First-principles data

With vdW-DF-cx, we obtain for CoPt₂(100) (No. 139) (5.4 Å thick) a density of states N(E) averaged over approximately EF ± 0.2 eV of 1.168 states/eV per atom, a spin polarization near the Fermi level of -40.76 % and a highest spin moment of any atom of 2.095 Bohr magnetons.
Calculations on MgLaNiAl(110) (No. 36) (11.9 Å thick) with r²SCAN+rVV10 yield a density of states N(E) averaged over approximately EF ± 0.2 eV of 0.565 states/eV per atom.
With r2SCAN meta-GGA, we obtain for a (100)-cut slab of BaMgIn₃ (~7 Å thick) a density of states N(E) averaged over approximately EF ± 0.2 eV of 0.762 states/eV per atom.
Calculations on ScZrSe(101) (No. 129) (10.4 Å thick) with WC yield a density of states N(E) averaged over approximately EF ± 0.2 eV of 1.051 states/eV per atom.
Calculations on FeNiB₂ (No. 11) with GGA-PBEsol yield a density of states N(E) averaged over approximately EF ± 0.2 eV of 0.465 states/eV per atom.
With HSE06 hybrid DFT, we obtain for CaIn₂Ga₂(100) (No. 139) (9.1 Å thick) a density of states N(E) averaged over approximately EF ± 0.2 eV of 0.365 states/eV per atom.
With r2SCAN meta-GGA, we obtain for Au2CuSn4 (C2/m) a density of states N(E) averaged over approximately EF ± 0.2 eV of 0.319 states/eV per atom.
With HSEsol, we obtain for V₂Rh₃(001) (No. 71) (13.7 Å thick) a density of states N(E) averaged over approximately EF ± 0.2 eV of 0.676 states/eV per atom.